DFT results

GGA-PBE predicts that In4AsN2Sb (Pmm2) (remark: doubtful: the cell and its end members may not have kept one structure) has a mixing enthalpy with respect to Pmm2 In4As3Sb and Pmm2 In4N3Sb of 128.2 meV atom⁻¹.